DFT results

- Ga2SiSe (Pmm2, No. 25): r2SCAN volume 23.1 Å³/atom